Simulation summary

r2SCAN+rVV10 run on HfSiS(001) on hexagonal CdSe(101̄0) (remark: this method failed a lab check: work of separation) finished: W_sep = 0.32 J/m²
r2SCAN+rVV10 run on PdAs₂(100) on Cr₃C₂(001) finished: W_sep = 2.94 J/m², minimum interfacial distance = 2.34 Å, work function of PdAs₂ minus that of Cr₃C₂ = 0.09 eV
r2SCAN+rVV10 run on NbTe₄(110) on CuAlTe₂(103) (remark: this method failed a lab check: work of separation) finished: W_sep = 0.41 J/m²
r2SCAN+rVV10 run on Sr(001) on Mo-ended Mo₃Si(001) finished: W_sep = 1.69 J/m², adhesion energy Wad (capped at twice the metal's surface energy) = 0.84 J/m², Young's contact angle = 0 degrees, interlayer distance at the interface = 2.05 Å
r2SCAN+rVV10 run on Bi₂Se₃(0001) on cubic CdSe(111)A finished: W_sep = 0.32 J/m², minimum interfacial distance = 2.43 Å, interfacial dipole = 0.59 eV
r2SCAN+rVV10 run on AgMg(110) on IrSi(011) finished: W_sep = 2.47 J/m², adhesion energy Wad (capped at twice the metal's surface energy) = 2.18 J/m², Young's contact angle = 0 degrees, interlayer distance at the interface = 1.89 Å
r2SCAN+rVV10 run on AlB2-type YSi₂(112̄0) on TaVO₅(010) (remark: this method failed a lab check: work of separation) finished: W_sep = 1.15 J/m²
r2SCAN+rVV10 run on Pm-3m LaPd3(100) on R-3m Cs2O(0001) (remark: this method failed a lab check: work of separation) finished: W_sep = 0.73 J/m²
r2SCAN+rVV10 run on WSi₂(001) on Y₂SiO₅(101̄) (remark: this method failed a lab check: work of separation) finished: W_sep = 1.36 J/m²
r2SCAN+rVV10 run on P42/mnm MoO2(100) on Pnma NiGe(001) finished: W_sep = 1.10 J/m², minimum interfacial distance = 1.83 Å, work function of MoO₂ minus that of NiGe = 1.75 eV
r2SCAN+rVV10 run on HfB₂(112̄0) on fcc Co(100) finished: W_sep = 4.20 J/m², minimum interfacial distance = 2.11 Å, work function of HfB₂ minus that of Co = -0.13 eV
r2SCAN+rVV10 run on BaS(100) on hexagonal MoTe₂(0001) finished: W_sep = 0.37 J/m², minimum interfacial distance = 3.78 Å, interfacial dipole = -0.38 eV
r2SCAN+rVV10 run on Fe₂O₃(011̄2) on hexagonal CuAlO₂(112̄0) finished: W_sep = 1.75 J/m², minimum interfacial distance = 1.78 Å, interfacial dipole = 0.35 eV
r2SCAN+rVV10 run on Sb(0001) on MoB₂(101̄4) finished: W_sep = 1.21 J/m², adhesion energy Wad (capped at twice the metal's surface energy) = 0.60 J/m², Young's contact angle = 0 degrees, interlayer distance at the interface = 2.26 Å
r2SCAN+rVV10 run on SrS₂(112) on AgGaS₂(101) finished: W_sep = 0.97 J/m², minimum interfacial distance = 2.34 Å, interfacial dipole = -1.67 eV
r2SCAN+rVV10 run on P42/mnm CrO2(100) on C2/m SrBi2O4(100) (remark: this method failed a lab check: work of separation) finished: W_sep = 0.43 J/m²